Calculated properties

| compound | symmetry | theory | rms displacement along one axis at 298 K (Rb) [Å] | rms displacement along one axis at 298 K (Na) [Å] | rms displacement along one axis at 298 K (Rh) [Å] | rms displacement along one axis at 298 K (Cl) [Å] |
|---|---|---|---|---|---|---|
| Rb2NaRhCl6 | P-3m1 | r2SCAN+rVV10 | 0.180 | 0.166 | 0.130 | 0.158 |